- V_O with added H near the a-Al2O3/a-SiO2 interface, 1.2 angstroms inside the Al2O3 (amorphous) from interface 2: r2SCAN (remark: one site in one model; the passivant doesn't stay bonded at the defect; includes a wider rearrangement of the stack; an unsure charge correction; the same calculation in HSE06 missed its lab check) (+3/+1) charge transition level above the a-Al2O3 VBM 1.42 eV